β-Si3N4(0001) with 6.0 NH2 and 6.0 NH per nm², reaction N-H* + FeCp2 → N-Fe(C5H5)* + CpH (first ligand exchange), 1.50 nm² cell
functional: r²SCAN+rVV10
r(Fe-N), bond formed, in the product geometry: 1.85 Å